Calculated properties

r²SCAN+U run on FeAl(BO3)2 (R-3) finished: bulk modulus = 211 GPa
DFT (PBE) run on LiTlF4 (lithium thallium fluoride) (#18) finished: calculated least direct gap = 2.53 eV